DFT results

elemental silicon-I, complex formed by Zn at a substitutional site and Ge at a substitutional site, charge 0, spin 1, about Cs symmetry, nucleus: Si with 4 Si at 2.36 Å, 3.83 Å from the atom with the most spin, mean of 2 alike / HSE06 (remark: the ground state is unsure; the isotropic part lacks core polarization) / ²⁹Si HFC Axx (principal value of smallest magnitude) -3.87 MHz / middle principal silicon-29 HFC value by magnitude -4.03 MHz / largest-magnitude principal component of A(²⁹Si) -11.3 MHz